Task: estimate the DD-PBE0 on HSE06 geometries result for a substitutional cobalt dopant in diamond (C) (charge -2, spin 3/2, about Td symmetry, nucleus: C with 4 C at 1.54 to 1.56 Å, 2.95 Å from the atom with the most spin, mean of 12 alike).
Answer: ¹³C Fermi contact term a 2.36 MHz, b(¹³C) (where A∥ = a + 2b) 0.52 MHz and net spin within the atom's Voronoi cell 0.010 electrons

Task: estimate the r2SCAN on HSE06 geometries result for a sulfur-on-carbon substitution in 4H-CSi (4H polytype, charge +1, spin 1/2, on the hexagonal site of C, about Cs symmetry, nucleus: C with 4 Si at 1.88 to 1.89 Å, 3.56 Å from the atom with the most spin, mean of 2 alike) (remark: in a test radical the isotropic part was over 25% off the all-electron value).
Answer: ¹³C Fermi contact term a 23.0 MHz and b(¹³C) (where A∥ = a + 2b) 0.18 MHz

Task: estimate the PBEsol on HSE06 geometries result for a carbon-on-oxygen substitution paired with a carbon-on-oxygen substitution in monoclinic Ga₂O₃ (charge +1, spin 1/2, on the O site with 3 Ga at a mean 1.91 Å and the O site with 3 Ga at a mean 1.91 Å, about Ci symmetry, nucleus: C with 1 C at 1.30 Å and 2 Ga at 1.97 to 2.13 Å, part of the defect and with the most spin, mean of 2 alike).
Answer: ¹³C Fermi contact term a 5.19 MHz, b(¹³C) (where A∥ = a + 2b) 21.3 MHz and net spin within the atom's Voronoi cell 0.219 electrons

Task: estimate the DD-PBE0 on HSE06 geometries result for a carbon-on-oxygen substitution paired with a carbon-on-aluminum substitution in sapphire (Al₂O₃) (charge 0, spin 1/2, about C1 symmetry, nucleus: C with 1 C at 1.34 Å and 3 Al at 2.06 to 2.23 Å, part of the defect and with the most spin).
Answer: ¹³C Fermi contact term a 48.9 MHz, b(¹³C) (where A∥ = a + 2b) 68.0 MHz and net spin within the atom's Voronoi cell 0.707 electrons

Task: estimate the DD-PBE0 on HSE06 geometries result for a tantalum-on-hafnium substitution paired with a carbon-on-oxygen substitution in ordered Hf₀.₅Zr₀.₅O₂ (space group Pc) (polar orthorhombic phase, Hf and Zr in alternate (001) planes, charge 0, spin 1/2, on the O site with 2 Hf and 1 Zr at a mean 2.11 Å, about C1 symmetry, nucleus: C with 1 Ta at 1.97 Å, 1 Hf at 2.23 Å and 1 Zr at 2.26 Å, part of the defect and with the most spin) (remark: this charge is never the stable one).
Answer: ¹³C Fermi contact term a 31.5 MHz, b(¹³C) (where A∥ = a + 2b) 53.3 MHz and net spin within the atom's Voronoi cell 0.668 electrons